Calculated properties

monoclinic TiV5C3 (C2/m)
functional: r²SCAN
formation energy: -0.5 eV/atom

monoclinic yttria
functional: TASK
computed excess of the least direct gap over the band gap in TASK: 0.19 eV

trigonal BaMg2N2 (P-3m1), (10-12)-oriented surface
functional: r²SCAN
surface energy: 0.7 J/m2

rhombohedral Sr2Mg2Ga15 (R-3m)
functional: r²SCAN
magnetic moment: 0.0 μB/atom

monoclinic GeSiSe3 (P21/c)
functional: HSE06+D3
computed least direct gap: 2.21 eV
computed band gap with spin-orbit coupling: 2.13 eV
density: 4.43 g/cm³
energy above competing phases: 40 meV/atom

BaIn2 (Imma)
functional: r2SCAN+rVV10
shear modulus: 26 GPa
Young's modulus: 64 GPa

monoclinic CrWO4 (C2/m)
functional: r²SCAN
shear modulus: 129 GPa
Young's modulus: 332 GPa

hexagonal Ba3PbSn12O16 (P-6)
functional: r2SCANh
volume: 19 Å³/atom

tetragonal cobalt manganite (I41/amd)
functional: r²SCAN
density: 5.18 g/cm³
energy above competing phases: -5 meV/atom
cohesive energy: 5.07 eV/atom

Ti2VC2 (R-3m), (01-15) surface
functional: r²SCAN
work function: 3.9 eV

monoclinic CdSb2S4 (C2/m)
functional: a fit to the RPA's screening (on r2SCAN's bands)
inverse range of the screening: 1.23 Å⁻¹

Ta2Mo3 (I4/mmm)
functional: RPBE
adsorption energy of H by RPBE: -0.72 eV
adsorption energy of OH by RPBE: -1.26 eV
adsorption energy of H less that of OH by RPBE: 0.53 eV